Calculated properties

formula, symmetry, system, theory, result
BiGaSn₂, I4̄2d, -, "Boltzmann transport at a constant relaxation time (r2SCAN's bands fitted to HSE06's, with spin-orbit coupling)", "Seebeck coefficient α (no doping, 300 K) -27 μV K⁻¹; conductivity effective mass at an electron concentration of 10²⁰ cm⁻³ and 300 K 0.13 mₑ; CRTA Seebeck coefficient α at an n-type carrier density of 10²⁰ cm⁻³ and 300 K -27 μV K⁻¹; conductivity effective mass at a hole concentration of 10²⁰ cm⁻³ and 300 K 0.27 mₑ; Seebeck coefficient at room temperature and a hole concentration of 10²⁰ cm⁻³ in the constant relaxation time approximation -22 μV K⁻¹; complexity factor (n-type, 10²⁰ carriers/cm³, 300 K) 7.5"
AgCuHgGeTe4, I-4, "temperature: 300, bands: hse06", "Boltzmann transport at a constant relaxation time (r2SCAN's bands fitted to HSE06's, with spin-orbit coupling)", "Seebeck coefficient α (no doping, 300 K) -135 μV K⁻¹"
ordered Sn₀.₇₅Ge₀.₂₅, P4̄m2, -, "Boltzmann transport at a constant relaxation time (r2SCAN's bands fitted to HSE06's, with spin-orbit coupling)", "Seebeck coefficient α (no doping, 300 K) -10 μV K⁻¹; conductivity effective mass at an electron concentration of 10²⁰ cm⁻³ and 300 K 0.16 mₑ; CRTA Seebeck coefficient α at an n-type carrier density of 10²⁰ cm⁻³ and 300 K -43 μV K⁻¹; conductivity effective mass at a hole concentration of 10²⁰ cm⁻³ and 300 K 0.30 mₑ; Seebeck coefficient at room temperature and a hole concentration of 10²⁰ cm⁻³ in the constant relaxation time approximation 25 μV K⁻¹; complexity factor (n-type, 10²⁰ carriers/cm³, 300 K) 3.1"
Bi₂LaPd₂Sc, R3m, "temperature: 300, bands: hse06", "Boltzmann transport at a constant relaxation time (r2SCAN's bands fitted to HSE06's, with spin-orbit coupling)", "Seebeck coefficient α (no doping, 300 K) 64 μV K⁻¹"
SSb, P3̄m1, temperature: 300, a constant relaxation time in r2SCAN with spin-orbit coupling, "Seebeck coefficient α (no doping, 300 K) -61 μV K⁻¹"
BiCuTe₂, R3m, "temperature: 300, bands: hse06", "Boltzmann transport at a constant relaxation time (r2SCAN's bands fitted to HSE06's, with spin-orbit coupling)", "Seebeck coefficient α (no doping, 300 K) -60 μV K⁻¹"